First-principles data

Ir₆₅Ta₃₅ (amorphous), liquid-quenched, without atomic vibrations / PBEsol + Kubo-Greenwood (remark: the same calculation in r2SCAN missed its lab check on glasses; a learned potential made the glass) / ρ0 187 μΩ-cm
Rh in No. 225, W randomly substituted for Rh, 2.9 defects per 100 lattice sites, static lattice, directionally averaged / PBEsol + Kubo-Greenwood / residual electrical resistivity 6.8 μΩ-cm / ρ_res/c (c = defect concentration) 2.4 μΩ cm per % of sites
intermetallic CuAl₂ in No. 140, P randomly substituted for Al, concentration 9% on the aluminum sublattice, 6.2 per 100 sites overall, frozen ions, orientationally averaged / LDA + Kubo-Greenwood on PBEsol geometries / residual electrical resistivity 25.0 μΩ-cm / ρ_res/c (c = defect concentration) 4.0 μΩ cm per % of sites
Ta₄₅Ti₃₀N₂₅ (amorphous), liquid-quenched, without atomic vibrations / PBEsol + Kubo-Greenwood (remark: the same calculation in r2SCAN missed its lab check on glasses; a learned potential made the glass) / ρ0 180 μΩ-cm